First-principles data

r2SCAN gives CsGeAs (P3m1, #156) a V/N of 31.3 Å³/atom. vdW-DF3-opt2 gives GaB2P2Sb (P3m1, #156) an enthalpy of formation of 0.05 eV per atom. Stillinger-Weber (force field) predicts that CdHg3Te4 (R3m, #160) (at 0.5 GPa) has a wavenumber of the lowest-lying optical phonon at the Brillouin zone centre (negative if imaginary) of 27.27 cm⁻¹. PBEsol predicts that SrAg2PtGe (I4mm, #107) has a wavenumber of the lowest-lying optical phonon at the Brillouin zone centre (negative if imaginary) of 80.65 cm⁻¹, a ρ_ph(300 K) in the ab plane of 24.73 μΩ cm, a ρ_c (phonon-limited, 300 K) of 15.76 μΩ cm, a λ of 0.418 and a mean free path of electrons at room temperature of 7.575 nm.